| crystal | space group | case | functional | distance between Pt and its nearest neighbor S in the +2 charge state [angstrom] |
|---|---|---|---|---|
| wurtzite CdS | P6_3mc | Pt_i center | r2SCAN+rVV10 | 2.43 |